Computed values

ordered Ge0.5Sn0.5S0.5Se0.5 (Amm2, orthorhombic) (at 6 GPa) was studied in r2SCAN meta-GGA, where its volume equals 21.0 Å³/atom. SnReS4 (P2/m, monoclinic) (on the lattice of SnReSe4) was studied in DFT (PBE), where its net magnetization equals 0.17 μB per atom. Within DFT (PBE), Pd2CdAl3 (Fmm2, orthorhombic) (remark: doubtful: it includes the strain energy of another functional's geometry) is found to have a heat of formation of -0.40 eV/atom. Pb2HgSn2Te5 (P4mm, tetragonal) (at 4 GPa) was studied in DFT-LDA, where its average DOS within approximately ±0.2 eV of the Fermi level equals 0.322 states/eV per atom.